{"compound": "gaseous n-C3F7I", "system": "name: heptafluoro-1-iodopropane", "method": "ωB97M-V without VV10//ωB97X-D3(BJ)", "remark": "not checked against measurements", "mean static electronic polarizability [Å³]": 11.6}
{"compound": "Ti(OiPr)4 adsorbed on bare monoclinic HfO2(-111)", "system": "molecular adsorption, coverage 0.57 nm⁻²", "method": "rev-vdW-DF2//r2SCAN+rVV10", "remark": "not checked against measurements", "adsorption energy (negative if bound) [eV]": -3.22}
{"compound": "adsorbate-free Rh (111) facet", "system": "Cl atom (bonded to Al) of intact adsorbed AlMeCl2, adsorbed at an areal density of 1.01/nm²", "method": "r2SCAN+rVV10", "bond length Cl-Al [Å]": 2.11, "height above the adsorbate-free surface's top heavy atom [Å]": 3.7}
{"compound": "dissociation of gaseous SiCl(NH2)3 into SiCl(NH2)2 and NH2", "method": "PBE0-D3(BJ)//ωB97X-D3(BJ)", "remark": "not checked against measurements", "bond dissociation energy at 0 K [eV]": 4.56}
{"compound": "InGaZnO4 in a low-density amorphous state at 5.24 g/cm³", "system": "Zn atom (bonded to 4 O at 1.86 to 2.12 Å), sample 3, generated by quenching, no defect introduced", "method": "r2SCAN with semicore states", "remark": "such values missed their lab check; a learned potential made the glass", "quadrupole coupling C_Q of ⁶⁷Zn [MHz]": 25.9}
{"compound": "the gas-phase reaction CoCp(CO)2 + Si(CH3)(OSiH3)3 → Co(CH3)(CO)2 + Si(OSiH3)3(cyclo[CHCHCHCHCH])", "system": "second reactant: a molecular model of a methyl; surface modeled: a low-k organosilicate", "method": "ωB97X-D3(BJ)", "Co-C distance (new bond in the first product) [Å]": 1.99, "Co-C Mayer bond order (new bond in the first product)": 0.93, "Hirshfeld charge on the Co in the first product [e]": 0.18, "Si-C distance (new bond in the second product) [Å]": 1.87, "Si-C Mayer bond order (new bond in the second product)": 0.98, "Hirshfeld charge on the Si at the reaction site in the second product [e]": 0.56}
{"compound": "methylated amorphous SiO2 with 2.8 × 10¹⁴ Si-CH3/cm² and 1.4 × 10¹⁴ OH/cm² (SiOCH model)", "system": "TaCl5 adsorbed, in-plane cell area 1.45 nm²", "method": "r2SCAN+rVV10", "remark": "one patch of a glass that a learned potential made; the slab may have a lower form", "change in the cell's dipole moment on adsorption (positive if its positive end points outward) [e Å]": -0.48, "zero-point correction to the adsorption energy [eV]": 0.03, "harmonic entropy of adsorption (250 °C, 1 bar) [J/(mol K)]": -186}
{"compound": "In2O3 with an amorphous structure", "system": "O atom (bonded to 3 In at 2.08 to 2.19 Å), sample 2, generated by quenching, no defect introduced", "method": "HSE06 on r2SCAN geometries", "remark": "such values missed their lab check; a learned potential made the glass", "quadrupole coupling C_Q of ¹⁷O [MHz]": 6.31}